{"compound": "rhombohedral Hf₂Cr₃Mn", "space_group": "R3̄m", "system": "zirconium-on-hafnium substitution, 1 in 8", "method": "PBEsol", "substitution energy [eV]": 0.20}
{"compound": "V5W4", "space_group": "P-3m1", "system": "Mo substituting for W (next to 8 V), 1 in 16", "method": "HSE06", "substitution energy [eV]": -0.09}
{"compound": "InVO4", "space_group": "Cmcm", "system": "Al substituting for V, 1 in 6", "method": "r2SCAN+rVV10", "remark": "doubtful: it includes the strain energy of another functional's geometry", "substitution energy [eV]": 3.74}
{"compound": "In3Ga2AlSb6", "space_group": "Pm", "system": "Si substituting for Sb (next to 1 Ga and 3 In), 1 in 12", "method": "LDA", "remark": "doubtful: it includes the strain energy of another functional's geometry", "substitution energy [eV]": 0.91}
{"compound": "trigonal GaB₂P₃", "space_group": "P3m1", "system": "zinc-on-gallium substitution (site 1 of 2), 1 in 8", "method": "r2SCAN+D3(BJ)+SOC", "substitution energy [eV]": -0.03}
{"compound": "Ag2CuSiS4", "space_group": "I-4", "system": "Sb substituting for Si, 1 in 4", "method": "BEEF-vdW", "substitution energy [eV]": 1.48}
{"compound": "monoclinic LaRhSn₂", "space_group": "C2/m", "system": "strontium-on-lanthanum substitution (14-fold site), 1 in 8", "method": "PET-OMAD-S (machine-learned potential)", "substitution energy [eV]": 0.50}
{"compound": "trigonal Zr₃TiSeTe₇", "space_group": "P3m1", "system": "phosphorus-on-tellurium substitution (site 6 of 7), 1 in 21", "method": "LDA", "remark": "doubtful: it includes the strain energy of another functional's geometry", "substitution energy [eV]": 0.61}
{"compound": "hexagonal PdAu₆Sn", "space_group": "P6̄m2", "system": "aluminum-on-tin substitution, 1 in 6", "method": "PBEsol", "substitution energy [eV]": -0.77}
{"compound": "orthorhombic pentaniobium trisilicide", "space_group": "Fmmm", "system": "palladium-on-silicon substitution (9-fold site), 1 in 12", "method": "r2SCAN", "remark": "doubtful", "substitution energy [eV]": 1.97}
{"compound": "α-SnS", "space_group": "Pnma", "system": "As substituting for S, 1 in 16", "method": "HSE06", "remark": "doubtful: it includes the strain energy of another functional's geometry", "substitution energy [eV]": 1.61}
{"compound": "rhombohedral InBiTe₂", "space_group": "R3m", "system": "mercury-on-indium substitution, 1 in 7", "method": "rMS-RPBEl", "remark": "doubtful: it includes the strain energy of another functional's geometry", "substitution energy [eV]": 0.37}
{"compound": "tetragonal YFe₂GeP", "space_group": "I4mm", "system": "sulfur-on-phosphorus substitution, 1 in 5", "method": "PET-MAD-S 1.6 (machine-learned potential)", "substitution energy [eV]": 0.32}
{"compound": "hexagonal Sc₃GaO", "space_group": "P6₃/mmc", "system": "tin-on-gallium substitution, 1 in 6", "method": "r2SCAN+SOC", "substitution energy [eV]": -0.28}
{"compound": "tetragonal Ag₂MnSnS₄", "space_group": "I4̄2m", "system": "cobalt-on-silver substitution, 1 in 8", "method": "MACE-MPA-0+D3(BJ) (machine-learned potential)", "substitution energy [eV]": 0.23}
{"compound": "Cu3AsS4", "space_group": "P-43m", "system": "Li substituting for Cu, 1 in 12", "method": "r2SCAN", "substitution energy [eV]": -1.63}
{"compound": "tetragonal ditungsten boride", "space_group": "I4/mcm", "system": "bismuth-on-tungsten substitution, 1 in 16", "method": "vdW-DF3-opt1", "remark": "doubtful: it includes the strain energy of another functional's geometry", "substitution energy [eV]": 5.19}
{"compound": "NaAg3TiTe4", "space_group": "P-43m", "system": "Mg substituting for Ag, 1 in 12", "method": "AM05", "remark": "doubtful: it includes the strain energy of another functional's geometry", "substitution energy [eV]": -0.64}
{"compound": "face-centered cubic silver", "system": "aluminum at a substitutional site, 1 in 27", "method": "PET-OMat-S (machine-learned potential)", "substitution energy [eV]": -0.43}
{"compound": "rhombohedral calcium stannate", "space_group": "R3̄", "system": "hafnium-on-calcium substitution, 1 in 6", "method": "SCAN", "remark": "doubtful: it includes the strain energy of another functional's geometry", "substitution energy [eV]": 0.03}
{"compound": "tetragonal La₂Pd₄AgSi₃", "space_group": "P4̄m2", "system": "gold-on-palladium substitution (site 2 of 3), 1 in 16", "method": "r2SCAN+SOC", "remark": "doubtful: it includes the strain energy of another functional's geometry", "substitution energy [eV]": 0.49}
{"compound": "monoclinic La₃Ru₂Sn₇", "space_group": "P2/m", "system": "indium-on-tin substitution (site 3 of 4), 1 in 14", "method": "rev-vdW-DF2", "remark": "doubtful: it includes the strain energy of another functional's geometry", "substitution energy [eV]": 0.17}
{"compound": "Ba2Zn3In2", "space_group": "C2/m", "system": "Al substituting for Zn (4-fold site), 1 in 12", "method": "HSE06", "substitution energy [eV]": -0.09}
{"compound": "hexagonal Sc₄SnBiN₂", "space_group": "P6̄m2", "system": "carbon-on-nitrogen substitution, 1 in 8", "method": "HSE06", "substitution energy [eV]": 1.80}